First-principles data

the L12 Al3Sc(111) / 11.5 N atoms per nm² / L12 Al3Sc(111) junction, listed from the bottom up, close-packed rows parallel, the two leads aligned by RPBE (remark: the same calculation in r2SCAN missed its lab check; an idealized interface; the parted faces rebuild) => separation energy per unit area at the weakest plane 1.89 J/m²
the Σ11 (113)[1-10] symmetric tilt grain boundary in fcc Rh by RPBE (remark: not checked against measurements) => work of separation 3.90 J/m²
(21-34)-twin boundary in WC-prototype TaN by DFT-r2SCAN (remark: not checked against measurements; a lower structure may exist; the cut leaves faces that lie above the crystal's plain ones) => work of separation 3.96 J/m²
Σ83 (735)[11-2] symmetric tilt grain boundary in rock-salt TaC by RPBE (remark: not checked against measurements) => work of separation 3.28 J/m²
Σ17(334)[1-10] STGB in bcc Ta by DFT-r2SCAN (remark: not checked against measurements; a lower structure may exist; may depend on the cell's size) => work of separation 4.54 J/m²
bcc tungsten (110) junction containing 7 nitrogen atoms per square nanometre at the interface, listed in order from bottom to top, close-packed rows aligned in plane by RPBE (remark: the same calculation in r2SCAN missed its lab check; an idealized interface) => separation energy per unit area at the weakest plane 3.45 J/m²
(314) twin boundary in C11b-structured MoSi₂ by DFT-r2SCAN (remark: not checked against measurements) => work of separation 2.91 J/m²
the (10-15) twin boundary in WC-type WC by RPBE (remark: not checked against measurements; a lower structure may exist) => work of separation 5.43 J/m²
Σ5 (430)/(100)[001] asymmetric tilt grain boundary in diamond-cubic C by DFT-HSE06 (remark: not checked against measurements) => work of separation 8.64 J/m²
Σ43 (335)[1-10] symmetric tilt grain boundary in fcc Al by DFT-PBEsol (remark: not checked against measurements) => work of separation 1.72 J/m²
the Σ5 (210)[001] symmetric tilt grain boundary in fcc Au by RPBE (remark: not checked against measurements) => work of separation 0.92 J/m²
fcc Cu(111)/N (7.5 atoms/nm²)/fcc Cu(111) interface, from the lower lead upward, close-packed rows aligned, the leads mutually twinned by RPBE (remark: the same calculation in r2SCAN missed its lab check; an idealized interface; the parted faces rebuild; a lower structure may exist) => separation energy per unit area at the weakest plane 1.54 J/m²
FCC Ir symmetric tilt grain boundary (Σ33, rotation axis [1-10], GB plane (441)) by DFT-r2SCAN (remark: not checked against measurements; the cut leaves faces that lie above the crystal's plain ones) => work of separation 5.07 J/m²
Σ31 (651)[-111] symmetric tilt grain boundary in CsCl-type RhAl by DFT-PBEsol (remark: not checked against measurements) => work of separation 3.04 J/m²
Σ33(225)[1-10] symmetric tilt GB in bcc Mo by RPBE (remark: not checked against measurements) => work of separation 4.10 J/m²
the (20-21)[1-210] symmetric tilt grain boundary in hcp Ti by DFT-r2SCAN (remark: not checked against measurements; r2SCAN puts another bulk phase lower) => work of separation 3.65 J/m²